Q: What does r2SCAN give for a 2D form of WReS₂Se₂?
A: The D(E) averaged from about 0.2 eV below to about 0.2 eV above EF is 0.481 states/eV per atom.

Task: estimate the PBE result for a 2D form of GeBi₂Te₄.
Answer: electron effective mass 0.09 m_e

Q: What does r2SCAN give for PbSi₂C₃ (space group P6₃mc, No. 186)?
A: The density ρ is 6.496 g/cm³, the mean distance to the closest neighbouring atom is 1.925 Å, the a is 3.281 Å, the lattice constant c is 16.42 Å and the mean Pb-site bond distance (CN = 4) is 2.189 Å.

Task: estimate the r2SCAN result for TaW2N3 (space group P-62c) (remark: doubtful: it includes the strain energy of another functional's geometry).
Answer: formation energy per atom -0.58 eV per atom

Experimentally, unstrained SiO2 (quartz, P3121) has a = 4.913, c = 5.405 Å (298 K). Experimentally, unstrained SiO2 (α-quartz (low quartz), P3121) has a density of 2.65 g/cm³.
Task: estimate the PBE result for α-quartz SiO2 (space group P3221) (-1.5% biaxial strain in the (0001) plane).
Answer: a 4.954 Å, lattice constant c 5.533 Å, density ρ 2.545 g/cm³, mean distance to the closest neighbouring atom 1.625 Å, minimum first-shell distance around O 1.625 Å and maximum first-shell bond length around oxygen 1.629 Å

Task: estimate the GW (G₀W₀@PBE) result for TiHfY₂O₇ (space group Cm, No. 8) (ε_biax = -1% in the (010) plane).
Answer: theoretical band gap 6.03 eV

Q: What does PBE0@PBE give for WTeMoO9 (space group P3m1)?
A: The theoretical lowest direct bandgap is 3.941 eV.

Q: What does SevenNet-l3i5 (machine-learned potential) give for HgZnSeTe (space group P3m1)?
A: The formation energy per atom is -0.32 eV per atom.